MoW3Cr9 (R3m); r2SCAN; volume: 12.9 Å³/atom
NiHf2GeSi (C2/m); r2SCAN; volume: 15.8 Å³/atom
Y5LaP6 (C2/m); r2SCAN; volume: 23.8 Å³/atom
NbTaTi2Se8 (Cm); PET-OMAD-S (machine-learned potential); volume: 24.1 Å³/atom
Ni3PtCr (C2/m); MACE-MPA-0 (machine-learned potential); volume: 12.1 Å³/atom
Ga3Ni2Ca3 (C2/m); MACE-MPA-0 (machine-learned potential); volume: 21.9 Å³/atom
ScFe4As2 (P42/mnm); PET-OMat-S (machine-learned potential); volume: 13.3 Å³/atom
Al6AuAg7 (Amm2); EAM (force field); volume: 17.4 Å³/atom
SnZrCa2N4 (P2/m); PBEsol; volume: 13.1 Å³/atom
Mo10Ta (C2/m); r2SCAN; volume: 15.8 Å³/atom
CuV2 (Fmmm); PET-OMAD-S (machine-learned potential); volume: 12.3 Å³/atom
Al3Cr2 (P4132); PBEsol; volume: 13.4 Å³/atom
Cu5Pt (C2/m); EAM (force field) (remark: doubtful: it relaxed to a cell whose proportions differ from the given one's by over 8%); volume: 11.8 Å³/atom
CuAsSe2 (Pnma); r2SCAN+rVV10; volume: 21.8 Å³/atom
Y2BiPS2 (P-4m2); PBEsol; volume: 21.5 Å³/atom
CaAuAl2 (Cmcm); r2SCAN; volume: 20.1 Å³/atom